Calculated properties

MACE-MPA-0 (machine-learned potential) gives LiMgPtBi (F-43m) a formation energy of -0.48 eV/atom.
MS-B86bl gives Cs2VCl5Br (I4mm) (remark: doubtful: it includes the strain energy of another functional's geometry) a formation energy of -1.50 eV/atom.
PET-MAD-S 1.6 (machine-learned potential) gives NbS (Fm-3m) a formation energy of -0.61 eV/atom.
HSE06 predicts that La2Si2O7 (C2/m) has a formation energy of -3.31 eV/atom.
r²SCAN predicts that Ba2IrZnO6 (Fm-3m) has a formation energy of -2.02 eV/atom.
r²SCAN gives Mg5Mn2Se3Te4 (R3m) a formation energy of -1.07 eV/atom.
PET-OMat-S (machine-learned potential) gives Ag2PbS3 (Cc) a formation energy of -0.10 eV/atom.
r²SCAN predicts that Cs2CuAuCl2Br4 (I4/mmm) has a formation energy of -1.26 eV/atom.